According to r²SCAN+rVV10, a surface O atom (bonded to 3 Zr, and to Al of the adsorbate; 0.9 Å below the adsorbate-free surface's top heavy atom) beside intact adsorbed AlMe2Cl on hydroxylated monoclinic ZrO2(-111), with 4.5 bridging OH per nm² (coverage 0.75 per nm²) (remark: partly dissociated, with a bond stretched by over 18%; a bond of the surface opens) has a length of the shortest oxygen–zirconium bond of 2.24 angstrom, a longest O–Zr bond of 2.33 angstrom and a length of the O-Al bond to the adsorbed species of 1.86 angstrom.